Task: estimate the one-shot HSE06 on r²SCAN+rVV10 orbitals and geometries result for a free-standing (001) film of 4 cation layers cut from α-PbO2-type (Pbcn) TiO2 (indexed on a 4.5 × 5.5 × 4.9 Å cell, bare) (remark: not checked against measurements; these methods wrongly put other TiO2 phases below rutile).
Answer: relative energy with respect to the bulk rutile phase (P42/mnm) 428.6 meV per cation and E_bulk(parent crystal) − E_bulk(rutile, P42/mnm) -8.7 meV per cation